First-principles data

DFT-r2SCAN run on tetragonal Ga₄InIr₅ in P4/mmm finished: mean density of states in a window of roughly ±0.2 eV centred on EF = 0.250 states/eV per atom
DFT-HSE06 run on tetragonal As₂BaIrRu in I4̄m2 finished: mean density of states in a window of roughly ±0.2 eV centred on EF = 0.343 states/eV per atom
HSEsol+SOC run on CaLaPdAu in F-43m, (110) surface, 10.2 Å film finished: mean density of states in a window of roughly ±0.2 eV centred on EF = 0.614 states/eV per atom
DFT-PBEsol run on NpAsS in P4/nmm, (100) surface, 7.6 Å film (remark: doubtful) finished: mean density of states in a window of roughly ±0.2 eV centred on EF = 2.003 states/eV per atom
SOGGA run on orthorhombic PrSn₂ in Cmmm finished: mean density of states in a window of roughly ±0.2 eV centred on EF = 2.301 states/eV per atom, spin polarization near EF = 76.84 %, largest on-site spin moment = 1.965 μ_B
r²SCAN+SOC run on TaNbW6 in Imm2, (010) surface, 9.0 Å film finished: mean density of states in a window of roughly ±0.2 eV centred on EF = 0.624 states/eV per atom
r²SCAN+SOC run on trigonal AsAuSn in P3m1 finished: mean density of states in a window of roughly ±0.2 eV centred on EF = 0.444 states/eV per atom, average Fermi velocity = 9.407 10⁵ m/s
DFT-HSE06 run on (1 1 0) orthorhombic B₂TiW surface in Amm2, 4.4 Å slab finished: mean density of states in a window of roughly ±0.2 eV centred on EF = 0.318 states/eV per atom
MS1 run on monoclinic HfNi₂Ti in P2₁/m finished: mean density of states in a window of roughly ±0.2 eV centred on EF = 0.616 states/eV per atom
DFT-HSE06 run on MnFe2PdNi2 in P4mm, (110) surface, 3.7 Å film finished: mean density of states in a window of roughly ±0.2 eV centred on EF = 0.234 states/eV per atom, largest on-site spin moment = 4.312 μ_B
vdW-DF-cx run on (0 1 0) monoclinic AgPdS₄ surface in P2/c, 3.9 Å slab finished: mean density of states in a window of roughly ±0.2 eV centred on EF = 0.399 states/eV per atom
optB88-vdW run on HfV6Sn6 in P6/mmm, (10-11) surface, 4.1 Å film finished: mean density of states in a window of roughly ±0.2 eV centred on EF = 1.001 states/eV per atom